diffusion of the pair of substitutional Cl and a vacancy on Ni sites along the (101) twin boundary in MnP-type NiSi by RPBE (remark: not checked against measurements; the defect's lowest form includes an antisite, and might come apart) -> point-defect segregation energy from bulk NiSi (negative if exothermic) -2.07 eV